Computed values

compound  system  theory  computed E_g^dir [eV]
GaSe  sheet  rVV10  2.058